DFT results

Task: estimate the HSE result for a Te monovacancy in hexagonal GST124 (site 6c at 0 0 0.13) (remark: further charges may be stable).
Answer: (+2/0) transition level above the valence band 0.26 eV and (+2/0) transition level below the conduction band 0.33 eV

Q: What does r2SCAN+rVV10 give for tetragonal LaY₂Sb₂ (P4/mbm)?
A: The principal EFG component Vzz at the La site is 12.6 ×10²¹ V/m², the ηQ(La) is 0.00, the magnitude of the La quadrupole coupling constant is 62.5 MHz, the highest nuclear quadrupole resonance frequency of lanthanum is 13.4 MHz, the principal EFG component Vzz at the Y site is 3.19 ×10²¹ V/m² and the ηQ(Y) is 0.13.

Q: What does r²SCAN give for cubic Zn₄P₆N₁₂Se (I-43m)?
A: The polaronic hole mass is 8.4 mₑ.

Task: estimate the r2SCAN+rVV10 with HSE06 band edges result for a N atom occupying a S lattice site in rock salt strontium sulfide (Fm-3m) (in the growth that favours it most).
Answer: formation energy (charge +3, Fermi level at VBM) -0.19 eV

Task: estimate the r2SCAN+rVV10 result for a cubic Si (111)/cubic BAs (110) junction.
Answer: work of separation (WoS) 1.84 J/m² and interface dipole -0.09 eV

Q: What does r2SCAN+U give for monoclinic Na₂HgMnCl₆ (P2₁/c)?
A: The principal EFG component Vzz at the Hg site is -6.22 ×10²¹ V/m² and the ηQ(Hg) is 0.89.

Task: estimate the r2SCAN+rVV10 result for tetragonal AgIn₂PSe₂ (I-4m2).
Answer: phonon contribution to the Helmholtz free energy (T = 50 K) 26 meV/atom, phonon contribution to the Helmholtz free energy (T = 100 K) 19 meV/atom, phonon contribution to the Helmholtz free energy (T = 200 K) -6 meV/atom, phonon contribution to the Helmholtz free energy (T = 298 K) -43 meV/atom, phonon contribution to the Helmholtz free energy (T = 600 K) -199 meV/atom and phonon contribution to the Helmholtz free energy (T = 1000 K) -465 meV/atom

Task: estimate the r²SCAN result for rhombohedral cesium dodecachlorododecaborate (R-3) (at 300 K).
Answer: lattice thermal conductivity along the a axis within a single 100 nm grain 0.19 W/m-K, b-axis κph within one 100 nm crystallite 0.19 W/m-K and intragranular κ_lat along the c axis (grain size 100 nm) 0.13 W/m-K

Task: estimate the r2SCAN+rVV10 result for Ba4Pt2Bi5 (P2/m).
Answer: principal EFG component Vzz at the Pt site 24.3 ×10²¹ V/m² and ηQ(Pt) 0.54

Task: estimate the r²SCAN result for the 197Au Mössbauer parameters of tetragonal La₃Au₂ (I4/mmm).
Answer: quadrupole splitting (QS) at the Au site -0.54 mm/s, principal EFG component Vzz at the Au site -5.09 ×10²¹ V/m² and ηQ(Au) 0.00

Q: What does r²SCAN give for monoclinic NaLi₃U₂S₆ (C2/m)?
A: The Bader partial charge averaged over Na sites is 0.85 e, the Bader partial charge averaged over Li sites is 0.91 e, the Bader partial charge averaged over U sites is 2.09 e and the Bader partial charge averaged over S sites is -1.29 e.

Task: estimate the r2SCAN + spin-orbit coupling result for Li2VI4 (Cmmm).
Answer: magnetocrystalline anisotropy coefficient 0.038 MJ/m³ and magnetic anisotropy ΔE 0.049 meV per magnetic atom